cubic strontium titanium oxide, uniaxial strain ε = -1.5% along [111]
functional: rSCAN
hole mass (harmonic mean over directions): 1.181 m_e

Al₄As₅Ga [I4̄, tetragonal]
functional: AM05
hole mass (harmonic mean over directions): 0.195 m_e